First-principles data

Pt2Pd2GeSi3 (Pm) (at 10 GPa) was studied in DFT-r2SCAN, where its DOS within ~0.2 eV of EF equals 0.224 states/eV per atom.
Within DFT-r2SCAN, IrSn2 (Fm-3m) (at 3 GPa) is found to have a DOS within ~0.2 eV of EF of 0.382 states/eV per atom and an average vF of 8.350 10⁵ m/s.
trigonal AuPdSn2 (P-3m1, trigonal) (-1% uniaxial strain along [0001]) was studied in DFT-PBE, where its DOS within ~0.2 eV of EF equals 0.375 states/eV per atom, its average vF equals 9.171 10⁵ m/s, its strain energy equals 0.931 meV/atom and its uniaxial stress (+ tensile, − compressive) equals -0.927 GPa.
tetragonal Se4SnZr (P-4m2, tetragonal) (at 1 GPa) was studied in DFT-PBE, where its DOS within ~0.2 eV of EF equals 0.207 states/eV per atom.
Within DFT (LDA), orthorhombic As4Cs4GaV (I222, orthorhombic) is found to have a DOS within ~0.2 eV of EF of 0.247 states/eV per atom, a largest local spin magnetic moment μ_spin of 0.108 μ_B and a spin polarisation in the vicinity of the Fermi level of 28.56 %.
AgAuO (P4/mmm) (at 2.5 GPa) was studied in DFT-r2SCAN, where its DOS within ~0.2 eV of EF equals 0.220 states/eV per atom and its average vF equals 7.699 10⁵ m/s.
Within DFT-PBE, tetragonal Ge2NiRu (P4/mmm, tetragonal) (+1.5% biaxial strain in the (001) plane) is found to have a DOS within ~0.2 eV of EF of 0.608 states/eV per atom, a strain energy of 3.242 meV/atom and an average in-plane normal stress (+ tensile, − compressive) of 2.750 GPa.
tetragonal GdIr2KS6 (P4/mmm, tetragonal) (at 4 GPa) was studied in DFT-PBE (remark: doubtful: the run may have ended in a false, metastable or unconverged electronic or spin state), where its DOS within ~0.2 eV of EF equals 0.835 states/eV per atom and its spin polarisation in the vicinity of the Fermi level equals -3.57 %.
Co2ZrSi2 (I4/mmm) (+0.75% shear strain between [100] and [001]) was studied in DFT (LDA), where its DOS within ~0.2 eV of EF equals 0.519 states/eV per atom.
Within DFT-r2SCAN, tetragonal Al4CoRh2Ru (P4mm, tetragonal) (-0.75% biaxial strain in the (001) plane) is found to have a DOS within ~0.2 eV of EF of 0.261 states/eV per atom, a strain energy of 1.826 meV/atom and an average in-plane normal stress (+ tensile, − compressive) of -3.080 GPa.
Within DFT (LDA), orthorhombic NbO4V (Cmmm, orthorhombic) is found to have a DOS within ~0.2 eV of EF of 0.638 states/eV per atom, a spin polarisation in the vicinity of the Fermi level of 81.51 % and a largest local spin magnetic moment μ_spin of 1.486 μ_B.
FeAs (P63/mmc) was studied in WC (remark: not the ground state), where its DOS within ~0.2 eV of EF equals 0.867 states/eV per atom, its average vF equals 3.374 10⁵ m/s, its spin polarisation in the vicinity of the Fermi level equals -31.24 % and its largest local spin magnetic moment μ_spin equals 0.882 μ_B. Experimentally, FeAs (MnP type, Pnma) has an ordered moment of 0.5 μB (for Fe, double-helical spin order).
Within DFT-PBE, orthorhombic Cd3Pt3SbSn (Pmm2, orthorhombic) (on the lattice of Pt3Zn3SnSb) is found to have a DOS within ~0.2 eV of EF of 0.302 states/eV per atom.
TaNi3Cu3Ga (Pmmm) (-1.6% uniaxial strain along [100]) was studied in PBE+SOC, where its DOS within ~0.2 eV of EF equals 1.026 states/eV per atom.
tetragonal Co3MoRu3Ta (P4mm, tetragonal) was studied in DFT (LDA), where its DOS within ~0.2 eV of EF equals 0.906 states/eV per atom.
Within r2SCAN+rVV10, MgNiH2 (P4/mmm) (+1% biaxial strain in the (001) plane) is found to have a DOS within ~0.2 eV of EF of 0.169 states/eV per atom and an average vF of 8.061 10⁵ m/s.